DFT results

## amorphous SiO2 with 4.1 OH per nm², band of the antisymmetric Si-C stretch of CH3 bonded to Si (mixed with the rock of CH3 bonded to Si; motion of the slab's own bonds; 2 modes per cell) at the reacting site after the step O-H* + SiMe3Cl → O-SiMe3* + HCl, 1.5 nm² cell
DFT (PBEsol) results
remark: such values missed their lab check in r2SCAN+rVV10; one small patch, and a learned potential made the glass; the product may have lower forms; less sure, as it couples to atoms that were held
harmonic wavenumber (intensity-weighted mean): 668 cm-1